Computed values

InWO3 (Pm-3m), -0.75% uniaxial strain along [001]
functional: PBEsol
ΔE vs. the undeformed cell: 0.832 meV per atom
axial stress under uniaxial loading (tensile positive): -2.715 GPa

MgZn3S4 (P-43m), -1.5% biaxial strain in the (111) plane, other dimensions held
functional: PET-MAD-S 1.6 (machine-learned potential)
ΔE vs. the undeformed cell: 4.870 meV per atom
average in-plane stress (tensile positive): -2.663 GPa

rhombohedral ordered Ge₀.₉Si₀.₁ (R3m, no. 160), uniaxial strain ∥ [11-20]: -1%
functional: GFN1-xTB (tight binding)
ΔE vs. the undeformed cell: 0.730 meV per atom
axial stress under uniaxial loading (tensile positive): -0.963 GPa

SnSiO4 (Cmmm), +3% biaxial strain in the (001) plane, other dimensions held
functional: PBE+D3
ΔE vs. the undeformed cell: 24.04 meV per atom
average in-plane stress (tensile positive): 11.51 GPa

MgZnO2 (P4/mmm), -2.4% uniaxial strain along [110]
functional: PBE
ΔE vs. the undeformed cell: 3.410 meV per atom
axial stress under uniaxial loading (tensile positive): -4.639 GPa

beta-Si₃N₄ (P6₃/m, no. 176), uniaxial strain ∥ [11-20]: +2%
functional: PBE
ΔE vs. the undeformed cell: 4.122 meV per atom
axial stress under uniaxial loading (tensile positive): 6.323 GPa

Pt3Al (Pm-3m), -1.6% biaxial strain in the (001) plane
functional: PET-OMat-S (machine-learned potential)
ΔE vs. the undeformed cell: 6.625 meV per atom
average in-plane stress (tensile positive): -4.594 GPa

orthorhombic Zn₃PBi (Pmm2, no. 25), ε_biax = +2.4% in the (001) plane, all other strains zero
functional: MACE-MPA-0 (machine-learned potential)
ΔE vs. the undeformed cell: 7.520 meV per atom
average in-plane stress (tensile positive): 2.054 GPa